Computed values

Cleavage along a (111) plane doped with Zn at Si sites in silicon in Fd-3m (Γ_Zn = 1.95 nm⁻² (1 per 4 primitive 2D cells), cell charge q = 0, cleaved between atomic planes spaced by 2.36 Å) was studied in r2SCAN meta-GGA (remark: not checked against measurements; may depend on the slab's thickness; less certain, as the guest may lift the face's reconstruction), where its change in relaxed cleavage energy per zinc atom (energy of segregation from the crystal to the cleaved surface, negative means embrittlement) equals -1.67 eV, its relative change in relaxed work of separation with respect to the pure crystal equals -17.2 % and its Griffith work of fracture after relaxation (both fracture surfaces together) equals 2.51 J m⁻².